Q: What does r²SCANh give for cubic ordered Cd<sub>0.25</sub>Zn<sub>0.75</sub>Se in #215?
A: The E<sub>form</sub> is -0.87 eV per atom.

Q: What does hybrid DFT (HSE06) give for CaF2 in Pnma?
A: The calculated E<sub>g</sub> is 10.02 eV.
In experiments on CaF2 (Fm-3m), the band gap is 11.6 eV.

Task: estimate the r²SCAN+U+rVV10 result for orthorhombic Sr<sub>2</sub>CuF<sub>6</sub> in #64.
Answer: compression modulus 76 GPa

Q: What does r²SCAN+rVV10 give for CdInPSe in R3m?
A: The shear modulus of elasticity is 24 GPa and the tensile modulus is 63 GPa.